DFT results

Within rev-vdW-DF2//r2SCAN+rVV10, the reaction PH* → P* + H* (decomposition of an adsorbed fragment; the group's H moves to a surface Si atom that is two bonds from its site) bridging the two atoms of one dimer (Si and Si) on otherwise uncovered silicon (001) surface with 2×1 periodicity (2.36 nm² cell) (remark: r2SCAN+rVV10 missed its lab check on barriers; the path was followed in a higher electronic state) is found to have an activation barrier of 0.86 eV and a reverse barrier of 0.75 eV. The reaction MoF6 → MoF5* + F* (opening one of the surface's Si-O bonds) on methylated a-SiO2 slab modeling SiOCH, bearing 2.8 Si-CH3 groups and 1.4 OH groups per nm² (1.45 nm² cell) was studied in HSE06-D3(BJ)//r2SCAN+rVV10 (remark: r2SCAN+rVV10 missed its lab check on barriers; one patch of a glass that a learned potential made; the slab may have a lower form), where its activation barrier (from the adsorbed state) equals 1.10 eV and its transition-state energy (relative to the separated reactants) equals 0.54 eV.